| crystal | symmetry | case | method | remark | copper-63 isotropic hyperfine parameter [MHz] |
|---|---|---|---|---|---|
| α-quartz SiO2 | P3221 | Ga_Si–Cu_i center, charge +1, spin 1/2, about C1 symmetry, nucleus: Cu with 4 O at 1.85 to 2.37 Å, part of the defect and with the most spin | DD-PBE0 on HSE06 geometries | transition-metal guests' couplings missed their lab check; much of the isotropic part may be the PAW potential's error; the orbital term is left out, and may be large | -113 |